DFT results

Task: estimate the r2SCAN result for the (3 1 0) facet of hafnon (hafnium silicate).
Answer: surface energy γ 1.40 J m⁻²

Task: estimate the r2SCAN result for the hexagonal CaNi2Al(0001) surface (space group P6_3/mmc) (non-spin-polarized).
Answer: surface energy γ 1.07 J m⁻²

Q: What does r2SCAN+rVV10 give for the (010) surface of NaSn2Se3 (space group C2/m)?
A: The surface energy γ is 0.36 J m⁻².

Task: estimate the r2SCAN+rVV10 result for the tetragonal Cu2SBr(1 1 2) surface (space group I-42d).
Answer: surface energy γ 0.50 J m⁻²

Q: What does r2SCAN give for the tetragonal Mg4In2N(1 0 0) surface (space group I4_1/amd)?
A: The surface energy γ is 0.86 J m⁻².

Task: estimate the r2SCAN result for the cubic Ga8SbAs7(3 3 1) surface (space group F-43m) (remark: may be polar).
Answer: surface energy γ 0.85 J m⁻²

Q: What does r2SCAN give for the monoclinic Sr3Pb2MgO8(0 1 0) surface (space group Pm)?
A: The surface energy γ is 1.09 J m⁻².

Task: estimate the r2SCAN result for the triclinic HfIr7N16(0 1 0) surface (space group P1).
Answer: surface energy γ 1.44 J m⁻²

Q: What does r2SCAN give for the tetragonal Fe2CoPt4Cu(1 0 4) surface (space group P4mm)?
A: The surface energy γ is 1.83 J m⁻².

Task: estimate the r2SCAN result for the cubic Ag5Zn8(4 1 1) surface (space group I-43m).
Answer: surface energy γ 1.08 J m⁻²

Task: estimate the r2SCAN+rVV10 result for the monoclinic Sb3AsTe6(2 0 -3) surface (space group P2_1/m).
Answer: surface energy γ 0.22 J m⁻²

Task: estimate the r2SCAN+rVV10 result for the orthorhombic NbV3C2(0 1 3) surface (space group Imma).
Answer: surface energy γ 3.21 J m⁻²

Task: estimate the r2SCAN+rVV10 result for the orthorhombic K3NaSe2(0 1 0) surface (space group Ibam).
Answer: surface energy γ 0.29 J m⁻²

Q: What does r2SCAN give for the cubic NdPd3S4(1 1 0) surface (space group Pm-3n)?
A: The surface energy γ is 0.90 J m⁻².

Q: What does r2SCAN+rVV10 give for the orthorhombic RbBiCdTe3(0 0 1) surface (space group Cmcm)?
A: The surface energy γ is 0.37 J m⁻².

Q: What does r2SCAN give for the monoclinic HZO(1 0 -2) surface (space group P2_1)?
A: The surface energy γ is 1.50 J m⁻².